Simulation summary

Calculations on tetragonal SbSeO (I4/mmm, tetragonal) (on the lattice of SbSO) with r²SCAN yield a DOS near EF (about ±0.2 eV) of 0.102 states/eV per atom.
Calculations on tetragonal Cu₂ZnGaTe₄ (I4̄, tetragonal) (+1% uniaxial strain along [100], other dimensions held) with HSEsol yield a DOS near EF (about ±0.2 eV) of 0.393 states/eV per atom.
Calculations on tetragonal YFeGa₅ (P4/mmm, tetragonal) with HSE03 yield a DOS near EF (about ±0.2 eV) of 0.327 states/eV per atom.
With r2SCAN+rVV10, we obtain for hexagonal VCrGaC (P6₃mc, hexagonal) a DOS near EF (about ±0.2 eV) of 0.684 states/eV per atom.
With r²SCAN, we obtain for cubic UCu₅ (F4̄3m, cubic) a DOS near EF (about ±0.2 eV) of 1.523 states/eV per atom.
Calculations on cubic Co₇Al (Fm3̄m, cubic) (+1.6% biaxial strain in the (001) plane) with v2-sregTM yield a DOS near EF (about ±0.2 eV) of 0.698 states/eV per atom, a spin polarization around the Fermi energy of -43.68 % and a maximum spin magnetic moment on a single atom of 1.679 Bohr magnetons.
Calculations on MgVBr6 (R-3) (+1.5% biaxial strain in the (0001) plane) with GGA-PBEsol yield a DOS near EF (about ±0.2 eV) of 0.620 states/eV per atom, a spin polarization around the Fermi energy of 99.98 %, a maximum spin magnetic moment on a single atom of 1.206 Bohr magnetons, an elastic strain energy of 1.574 meV/atom and an average in-plane stress (σxx + σyy)/2 (tensile > 0) of 0.662 GPa.
Calculations on UCoGa5 (P4/mmm) with r2SCAN+rVV10 yield a DOS near EF (about ±0.2 eV) of 0.455 states/eV per atom.
With HSE, we obtain for tetragonal LaCoGe₃ (I4mm, tetragonal) a DOS near EF (about ±0.2 eV) of 0.256 states/eV per atom.
Calculations on monoclinic Mg₂Al (C2/c, monoclinic) with DFT-LDA yield a DOS near EF (about ±0.2 eV) of 0.430 states/eV per atom.
Calculations on cubic NbRu₇ (Fm3̄m, cubic) with r²SCAN (remark: doubtful) yield a DOS near EF (about ±0.2 eV) of 0.917 states/eV per atom.
Calculations on orthorhombic Lu₃CAs (Cmcm, orthorhombic) with HSE yield a DOS near EF (about ±0.2 eV) of 0.442 states/eV per atom.
With GGA-PBEsol, we obtain for cubic Lu₆In₂O (Fm3̄m, cubic) (+1% biaxial strain in the (001) plane) a DOS near EF (about ±0.2 eV) of 0.862 states/eV per atom, an elastic strain energy of 1.619 meV/atom and an average in-plane stress (σxx + σyy)/2 (tensile > 0) of 1.311 GPa.
Calculations on PdAuSi4 (P4/mmm) with GGA-PBEsol yield a DOS near EF (about ±0.2 eV) of 0.480 states/eV per atom.
Calculations on hexagonal CoPdS₂ (P6̄m2, hexagonal) with r²SCAN yield a DOS near EF (about ±0.2 eV) of 0.638 states/eV per atom, a ⟨vF⟩ of 3.503 10⁵ m/s, a shear modulus (VRH average) of 45.50 GPa, a Young's modulus E in the Hill approximation of 121.3 GPa, a C11 of 155.1 GPa and a C12 of 79.15 GPa.
With GGA-PBEsol, we obtain for B2 IrAl (+1.5% biaxial strain in the (111) plane, other dimensions held) a DOS near EF (about ±0.2 eV) of 0.362 states/eV per atom, an elastic strain energy of 10.70 meV/atom and an average in-plane stress (σxx + σyy)/2 (tensile > 0) of 8.168 GPa.